First-principles data

In the lab, Rb2TeCl6 (K2PtCl6 type, Fm-3m) shows a density of 3.144 g/cm³ (298 K, under toluene, pycnometry).
Q: What does hybrid DFT (HSE06) give for Rb2TeCl6 (space group I4/m)?
A: The lattice constant a is 7.364 Å, the lattice constant c is 10.63 Å, the density is 2.945 g/cm³, the mean distance to the nearest neighbour is 2.747 Å and the shortest distance between two atoms is 2.535 Å.

Task: estimate the DFT (r2SCAN) result for NbAsO5 (space group P4/n).
Answer: lattice constant a 6.570 Å and lattice constant c 4.082 Å

Task: estimate the DFT (r2SCAN) result for the Na_Si defect in Mg₂SiO₄ (magnesium orthosilicate) (space group Cmc2₁) (1/6 substitution).
Answer: lattice constant a 2.834 Å, lattice constant b 9.532 Å, lattice constant c 9.423 Å, mean distance from the doped site to its 6 nearest neighbours 2.178 Å and change in volume per atom 4.845 %

Task: estimate the DFT (r2SCAN) result for Sc2RuIrZn2 (space group Pm).
Answer: lattice constant a 3.347 Å, lattice constant b 4.354 Å, lattice constant c 6.757 Å, density 8.946 g/cm³, mean distance to the nearest neighbour 2.692 Å and mean distance from Sc to its 12 nearest neighbours 2.874 Å

Task: estimate the DFT (r2SCAN) result for the Si_Pt defect in Pt₂Al₃ (space group P-3m1) (1/18 substitution).
Answer: lattice constant a 4.232 Å, lattice constant c 5.161 Å, mean distance from the doped site to its 11 nearest neighbours 2.746 Å and change in volume per atom 0.424 %

Task: estimate the DFT (r2SCAN) result for a free-standing 2D crystal of Hf₂TaSe₆.
Answer: lattice constant a 6.367 Å and height between the outermost atoms 3.170 Å

Q: What does DFT (r2SCAN) give for the Cr_Mn defect in SrMnP (space group P4/nmm) (1/8 substitution)?
A: The lattice constant a is 3.800 Å, the lattice constant c is 9.474 Å, the mean distance from the doped site to its 4 nearest neighbours is 2.320 Å and the change in volume per atom is 1.115 %.

Task: estimate the DFT (r2SCAN) result for the La_Ba defect in Ba₂BiI (space group R-3m) (1/14 substitution).
Answer: lattice constant a 5.094 Å, lattice constant c 24.65 Å, mean distance from the doped site to its 6 nearest neighbours 3.448 Å and change in volume per atom -2.820 %

Q: What does DFT (r2SCAN) give for Ca substituting for Sr in Sr2HfAlO6 (space group Fm-3m) (1 in 8)?
A: The lattice constant a is 7.891 Å, the mean distance from the doped site to its 12 nearest neighbours is 2.770 Å and the change in volume per atom is -0.536 %.

Task: estimate the DFT (r2SCAN) result for Ag₂InSnTe₄ (space group I-42m).
Answer: lattice constant a 6.595 Å and lattice constant c 12.93 Å

Q: What does DFT (r2SCAN) give for the Lu_Mg defect in magnesium metasilicate post-perovskite (space group Cmcm) (1/6 substitution)?
A: The lattice constant a is 2.726 Å, the lattice constant b is 9.338 Å, the lattice constant c is 6.717 Å, the mean distance from the doped site to its 8 nearest neighbours is 2.286 Å and the change in volume per atom is 5.473 %.

Task: estimate the r²SCAN+D3(BJ) result for V₂Te₃ (space group C2/m).
Answer: lattice constant a 14.30 Å, lattice constant b 3.392 Å, lattice constant c 11.94 Å, density 6.773 g/cm³, mean distance to the nearest neighbour 2.665 Å and β of the conventional cell 124.8 °

Task: estimate the hybrid DFT (HSE06) result for the Cu_Pb defect (site 2 of 2) in Pb₃O₄ (red lead) (space group Pbam) (1/12 substitution).
Answer: lattice constant a 7.190 Å, lattice constant b 9.817 Å, lattice constant c 3.448 Å, mean distance from the doped site to its 6 nearest neighbours 2.333 Å and change in volume per atom -0.511 %

Q: What does DFT (r2SCAN) give for InGaP₂ (space group Cm)?
A: The lattice constant a is 13.29 Å, the lattice constant b is 4.003 Å and the lattice constant c is 6.979 Å.

Task: estimate the DFT (r2SCAN) result for Mg₂Zn₅O₇ (space group R-3m).
Answer: lattice constant a 3.010 Å and lattice constant c 51.52 Å

Q: What does DFT (r2SCAN) give for Y3RhPd2Ga3 (space group P-62m)?
A: The lattice constant a is 7.315 Å, the lattice constant c is 3.766 Å, the density is 7.531 g/cm³, the mean distance to the nearest neighbour is 2.757 Å and the mean distance from Pd to its 9 nearest neighbours is 2.877 Å.